When a surface Mo atom (bonded to H, O and 10 Mo, and to Br of the adsorbate; 1.1 Å below the adsorbate-free surface's top heavy atom) beside reacted HBr (split into Br (on Mo) and H (on Mo)) on O(2×1)/Mo(110) with threefold-hollow adsorption at θ_O = 0.5 (surface concentration Γ = 0.89 nm⁻²) is calculated with PBEsol ΔSCF on r²SCAN+rVV10 geometries (remark: other products may be lower), the core-level Mo 3d5/2 binding energy (from the Fermi level, calibrated to one measured line) is 228.20 eV and the core-level Mo 3d5/2 binding-energy shift (relative to the substrate's own line) is 0.30 eV.